DFT results

## Ba3Rh2BiO9 [P-3m1], neutral native Bi interstitial (Bi(i)), 30-atom cell
DFT-PBEsol results
remark: doubtful: the moment doesn't fit the electron count, so bands are partly filled on this k-mesh
calculated largest E_g near the Fermi energy: 0.289 eV
calculated highest occupied to lowest unoccupied eigenvalue gap: 0.000 eV